ZrN (Fm-3m), Ir at the Zr position (Ir(Zr)) / r²SCAN / Bader charge of Ir: -0.19 e / magnetic moment of Ir: 0 μB / relaxation volume: 4.6 Å³ / shortest Ir-N distance: 2.03 Å / shortest Ir-Zr distance: 2.54 Å
amorphous SiO2 with 4.1 OH per nm², band of the O-H stretch of weakly hydrogen-bonded OH bonded to Hf and Si (one mode per cell) at the reacting site after the step (O)2HfCl2* + H2O → (O)2HfCl(OH)* + HCl (earlier: HfCl4 binds at O-H and loses Cl as HCl, then the grafted group loses Cl as HCl to another O-H), 1.5 nm² cell / r2SCAN+rVV10 (remark: such values missed their lab check in r2SCAN+rVV10; one small patch, and a learned potential made the glass; the product may have lower forms; rough for a hydrogen-bonded group) / anharmonic wavenumber (Morse estimate): 3444 cm-1
the gas-phase protolysis Ta(CH3)3Cl2 + CH3SH → Ta(CH3S)(CH3)2Cl2 + CH4 / PW6B95-D3(BJ)//ωB97X-D3(BJ) (remark: the same calculation in ωB97M-V missed its lab check on activation energies) / activation enthalpy at 298 K (from separated reactants, singlet path): 50.8 kJ/mol
α-Al2O3, W at the Al position (W(Al)), net spin 0 μB at charge -3 and 1 μB at charge -4 / HISS (remark: one charge is never the lowest (negative U); an unsure charge correction; a lower state was found; from an extrapolated curve; such values missed their lab check) / relaxation energy (charge -4, from the geometry of charge -3): 2.89 eV
F-43m phase of BAs with Te-for-As substitution at 3.12% of the As positions (doping level 1.1×10²¹ cm⁻³), periodic array of neutral dopants, at the undoped r2SCAN lattice, no spin-orbit coupling / TASK on r2SCAN geometries (remark: the same calculation in HSE06 missed its lab check) / theoretical change in the band gap (undoped host with as many electrons in jellium): -0.020 eV / optical effective mass (undoped host with as many electrons in jellium): 0.347 m_e / unscreened plasma energy (undoped host with as many electrons in jellium): 2.13 eV
excess Au atom in non-crystalline Ni50Ta50, relaxed from the largest voids, mean over sites / PBEsol on r2SCAN geometries (remark: the same calculation in r2SCAN missed its lab check; a learned potential made the glass; other atoms move most in some hops; single hops understate the barrier to diffusion) / barrier of the easiest single hop: 2.34 eV
monoclinic HfO2, complex of F at the O position and Ti at the Hf position (F(O)–Ti(Hf)), on the O site with 3 Hf neighbours at a mean 2.08 Å, net spin 0 μB at charge +1 and 1 μB at charge 0, in a metastable form at charge 0 / HISS (remark: the host also self-traps holes; such values missed their lab check) / vertical emission energy if radiative (hole capture at charge 0): 2.32 eV / vertical photoionization energy (hole release from charge +1): 4.73 eV
B1 MgO, complex of Li at the Mg position and N at the O position (Li(Mg)–N(O)), charge -1, spin 1/2, about C4v symmetry, nucleus: O with 1 Li at 2.04 Å and 5 Mg at 2.04 to 2.08 Å, 4.27 Å from the atom with the most spin / DD-PBE0 on HSE06 geometries / isotropic ¹⁷O hyperfine coupling a: -0.41 MHz / axial ¹⁷O hyperfine coupling b (A∥ = a + 2b): -0.27 MHz / quadrupole coupling eQVzz/h of ¹⁷O: 0.61 MHz / net spin on the atom (in its Voronoi cell): 0.001 electrons
cubic In2O3, K at the In position (K(In)), S6-symmetric In site, charge -2 / HSE06 (partly with r2SCAN force constants) + T-matrix (remark: not checked against measurements; the defect's scattering is probably a little low; a charged defect's resonance can depend on the cell's size) / lowest resonant phonon-scattering frequency (sharp or broad, from the scattering phase shifts): 2.4 THz
amorphous gallium-zinc oxide (2:1 Ga:Zn), O atom (neighbours Ga at 1.86 Å (which has 5 O), Ga at 1.90 Å (5 O), Zn at 2.00 Å (5 O)), defect-free, quenched sample 1, 1 eV broadening, energy scale calibrated to ZnO's measured peak / LAK with a full core hole on r2SCAN geometries (remark: such values missed their lab check; a learned potential made the glass) / onset of the O K-edge absorption (where the cross-section reaches 0.25 Mb): 532.35 eV / centroid of the O K-edge absorption (over 528 to 548 eV): 538.69 eV / peak energy of the O K-edge absorption (1st of 2 peaks): 534.2 eV / peak energy of the O K-edge absorption (2nd of 2 peaks): 538.8 eV
cubic diamond (C), complex of substitutional Al and substitutional Mg (Al(C)–Mg(C)), charge 0, spin 1/2, about Cs symmetry, nucleus: Al with 6 C at 1.88 to 2.26 Å and 1 Mg at 2.16 Å, part of the defect, 1.93 Å from the atom with the most spin / DD-PBE0 on HSE06 geometries (remark: the isotropic part lacks core polarization) / isotropic ²⁷Al hyperfine coupling a: -63.2 MHz / axial ²⁷Al hyperfine coupling b (A∥ = a + 2b): 8.10 MHz
argutite (GeO2), vanadium at the Ge position, charge -1, spin 1, about D2h symmetry, nucleus: Ge with 6 O at 1.85 to 1.93 Å, 3.42 Å from the atom with the most spin, mean of 4 alike / r2SCAN on HSE06 geometries / quadrupole coupling eQVzz/h of ⁷³Ge: 10.4 MHz / net spin on the atom (in its Voronoi cell): 0.003 electrons
surface reaction CH3F_ads → CH3_ads + F_ads on single-crystal Rh(100) / harmonic transition-state theory on RPBE//rev-vdW-DF2 (remark: a lower path, on which other bonds change too, may exist; the reactant is unbound in this method, so this means little) / log10 of the forward rate constant in s⁻¹ (200 °C): -3.3 / log10 of the forward rate constant in s⁻¹ (300 °C): -0.5 / log10 of the forward rate constant in s⁻¹ (400 °C): 1.5
amorphous indium gallium zinc oxide with an atomic ratio of In:Ga:Zn = 1:1:2, O atom (bonded to 2 Ga and 2 Zn; to 2 Ga and 1 Zn without the defect; 3.34 Å from the defect) at an O vacancy (charge 0; the missing O was bonded to 1 Ga and 2 Zn; nearest metals Zn at 1.6 Å, Ga at 1.6 Å, Zn at 2.1 Å, Zn at 3.3 Å and Ga at 3.3 Å) / LAK on r2SCAN geometries (remark: such values missed their lab check; a learned potential made the glass; includes a lasting rearrangement of the glass) / quadrupole coupling C_Q of ¹⁷O: 3.87 MHz
gas-phase reaction GaH2(SiH3) → GaH + SiH4 / PBE0-D3(BJ) (remark: not checked against measurements) / activation entropy at 298 K and 1 bar (one step): -10 J/(mol K)
amorphous Ga2O3, O atom (bonded to 4 Ga at 1.85 to 2.16 Å), defect-free, quenched sample 6 / r²SCAN (remark: such values missed their lab check; a learned potential made the glass) / quadrupole coupling C_Q of ¹⁷O: 2.07 MHz / field-gradient asymmetry η: 0.86